DFT results

According to HSE06 on r2SCAN geometries, an O atom (of a hydroxyl; neighbours Ga at 1.88 Å (which has 4 O), Ga at 1.93 Å (5 O); H at 0.979 Å; 0.98 Å from the defect) at an O vacancy holding two H (charge +2; as one H on metal and a hydroxyl; the missing O was bonded to 3 Ga; nearest metals Ga at 1.9 Å, Ga at 2.3 Å, Ga at 2.5 Å, Ga at 2.7 Å and Ga at 2.9 Å) in amorphous Ga2O3 (remark: such values missed their lab check; a learned potential made the glass) has a quadrupole coupling C_Q of ¹⁷O of 6.72 MHz and a field-gradient asymmetry η of 0.53.
According to r²SCAN, an O atom (bonded to 1 In and 2 Ga; 2.40 Å from the defect) at interstitial H (charge -1; as a hydroxyl; nearest metals Ga at 2.6 Å, In at 2.6 Å, In at 2.6 Å, Ga at 3.1 Å and In at 3.2 Å) in amorphous In-Ga oxide (In:Ga = 1:1) (remark: such values missed their lab check; a learned potential made the glass; it may ionize in a larger cell; metals trap two of the electrons, and in HSE06 such forms are almost never as stable as charge +1; includes a lasting rearrangement of the glass) has a quadrupole coupling C_Q of ¹⁷O of 5.22 MHz and a field-gradient asymmetry η of 0.19.